DFT results

In4Al2PBi5 (P3m1) | DFT (LDA) | E_form 0.04 eV atom⁻¹
Al5P3Sb2 (R3m) | PET-MAD-S 1.6 (machine-learned potential) | E_form -0.47 eV atom⁻¹